Simulation summary

| compound | space group | system | theory | distance from the H atom to its nearest neighbour, Sb (charge +1) [Å] |
|---|---|---|---|---|
| zinc blende InSb | F-43m, No. 216 | H(i) | r2SCAN+rVV10 | 1.76 |